Calculations on an O atom (bonded to 1 In, 1 Ga and 1 Zn at 1.79 to 2.11 Å) in underdense amorphous InGaZnO4 of density 4.75 g/cm³ (pristine, quenched model 5) with LAK on r2SCAN geometries (remark: such values missed their lab check; a learned potential made the glass) yield a quadrupole coupling C_Q of ¹⁷O of 4.78 MHz.
Calculations on the etch step (*O)SiF3 + MeOH(g) → *OH + SiF3(OCH3)(g) (MeOH breaking the last Si-O back bond; once the site has reacted with 2 HF) on hydroxylated (101) face of α-cristobalite (SiO2) bearing 4.9 Q³ silanols per nm² (in-plane cell area of 1.63 nm²) with RPBE//r2SCAN+rVV10 (remark: r2SCAN+rVV10 missed its lab check on barriers; a higher saddle may lie on the way; the saddle covers only a later part of the step; the saddle covers only part of the step) yield a reverse barrier (from the adsorbed products) of 1.68 eV.